First-principles data

DD-RSH-CAM run on Ge₄Se₃S (space group P-1), tungsten interstitial, ordered alloy finished: d_min(W–S), q = -3 = 2.36 Å